Calculated properties

Crystal & Symmetry & Case & Theory & Remark & Result \\
\hline
amorphous indium-gallium oxide (1:2 In:Ga) & - & H atom (neighbours Ga at 1.79 Å (which has 3 O), Ga at 2.16 Å (4 O); nearest O at 2.32 and 2.51 Å; H at 0.910 Å) at an O vacancy holding two H (charge +1; as H2; the missing O was bonded to 4 Ga; nearest metals Ga at 1.9 Å, Ga at 2.2 Å, Ga at 2.3 Å, Ga at 2.3 Å and Ga at 3.3 Å) & HSE06 on r²SCAN geometries & not checked against measurements; a learned potential made the glass; this form is never the stable one in HSE06 & ¹H isotropic hyperfine parameter a 116 MHz; principal hyperfine parameter Aii of ¹H (smallest in magnitude) 92.0 MHz; A_mid(¹H) (hyperfine principal value of intermediate magnitude) 95.0 MHz; ¹H HFCC (largest-magnitude principal component) 161 MHz \\
In dangling bond (backed by two As and one O) with added F near the interface of HfO2 on In-terminated InAs(001) & - & 0.2 Å into InAs from interface 1 (cation-terminated top (001) face of InAs, in contact with HfO₂) & HISS & one site in one model; shallow levels aren't counted; a lower structure may be missing; the passivant also bonds to other atoms & stable charge state across the InAs band gap 0.00 e \\
amorphous indium-zinc oxide (1:5 In:Zn) & - & Zn atom (bonded to 4 O; 3.45 Å from the defect) at interstitial H (charge +1; as a hydroxyl; nearest metals Zn at 2.5 Å, Zn at 2.5 Å, Zn at 2.6 Å, Zn at 2.7 Å and Zn at 2.8 Å) & LAK on r²SCAN geometries & such values missed their lab check; a learned potential made the glass; includes a lasting rearrangement of the glass & QCC C_Q for Zn-67 -13.6 MHz \\
layered hexagonal (held flat) Al0.75Sc0.25N with B on 8.33% of the cation sites & - & clamped to the wurtzite phase's (0001) plane at -3% biaxial strain, one quasi-random Al32Sc12B4N48 cell & r²SCAN+rVV10 & - & ECN(N) 2.8; average bond length of N 1.759 angstrom \\
GaN & P63mc & inversion domain boundary of the type IDB* on (10-10), under 3% tensile strain along the plane's normal, counting the work against that constant stress, repeated every 32 Å & HSE06 on r²SCAN geometries & not checked against measurements; a shift away from the gap comes only from the repetition & calculated narrowing of the energy gap Eg -0.014 eV; ΔEv relative to the perfect crystal -0.007 eV; conduction band offset relative to the perfect crystal (positive upward) 0.008 eV \\
amorphous gallium-zinc oxide (1:1 Ga:Zn) & - & Ga atom (neighbours O at 1.81, 1.82, 1.85 and 1.91 Å; nearest metal Zn at 2.97 Å; 4.33 Å from the defect) at an O vacancy (charge +1; the missing O was bonded to 3 Ga; nearest metals Ga at 1.6 Å, Ga at 1.9 Å, Ga at 2.7 Å, Zn at 3.2 Å and Zn at 3.2 Å) & LAK on r²SCAN geometries & a learned potential made the glass; this form is never the stable one in HSE06 & spin-up minus spin-down s-electron count in the atomic PAW sphere 0.001 electrons; p contribution to the atom's net spin in its projector augmented-wave (PAW) sphere 0.002 electrons; net spin of d character in the atom's projector augmented-wave sphere 0.002 electrons \\
an N dangling bond (backed by two Si) near the interface of Si2N2O on Si(001) & - & 0.9 Å into the amorphous Si2N2O from interface 1, total charge +1, reaction: among the atoms of N-H + H on an anion, a step that breaks Si-H, Si-Si, Si-H and N-H and forms Si-Si, Si-N and H-H & r2SCAN & one path at one site in one model; a more direct path may be much lower; an end point may not be fully relaxed; more than one step, with one saddle converged; the path dips below its start; not checked against measurements & barrier for the forward reaction 0.96 eV \\
gas-phase dissociation InCl3(NMe3)⁺ (in loosely held pieces) → InCl3 + NMe3⁺ & - & - & ωB97M-V//ωB97X-D3(BJ) & not checked against measurements & energy of dissociation at 0 K 0.36 eV \\
substitutional Ag atom in the top layer of Cu(110) & - & - & BEEF-vdW on rescaled rev-vdW-DF2 geometries & the same calculation in rev-vdW-DF2 missed its lab check on pure metals & substitution energy of Ag for Cu relative to bulk Ag and bulk Cu -0.16 eV; energy change on moving the impurity to this site from an equivalent site 3.7 Å below the surface -0.61 eV \\
first transition state in the aqueous cleavage of the Si-N bond of Si(NHSiH3)2(NH2)-NHSiH3 (a cluster model of silicon nitride) by F⁻ & - & 3 further explicit waters, etchant at 1 mol/L, associative path; at this point: Si-F forms & B3LYP-D4/C-PCM & - & distance between the central Si and the leaving N 1.731 angstrom; imaginary frequency magnitude 114 cm^-1; Si···F distance for the bond being formed 2.252 angstrom; angle between the forming bond and the leaving-group bond 80 deg \\
dissociation of adsorbed C₂H₅ into CH₃CH* and H* on Si-terminated Mo₅Si₃(110) & - & - & r²SCAN+rVV10//rev-vdW-DF2 & not checked against measurements & reaction energy relative to isolated adsorbed species, without coadsorbate interactions -0.14 eV \\
a free-standing (111) film of 8 cation layers cut from polar orthorhombic (Pca21) HfO2 & - & polar axis c, with 4 H2O taken up on each face per 45 Å² cell & r²SCAN+rVV10 & not checked against measurements & interplanar spacing of cation planes 1 and 2, indexed from the surface the polarization points toward 2.967 angstrom; interplanar spacing of cation planes 2 and 3, indexed from the surface the polarization points toward 2.962 angstrom; interplanar spacing of cation planes 3 and 4, indexed from the surface the polarization points toward 2.960 angstrom; interplanar spacing of cation planes 4 and 5, indexed from the surface the polarization points toward 2.960 angstrom; interplanar spacing of cation planes 5 and 6, indexed from the surface the polarization points toward 2.962 angstrom; interplanar spacing of cation planes 6 and 7, indexed from the surface the polarization points toward 2.960 angstrom \\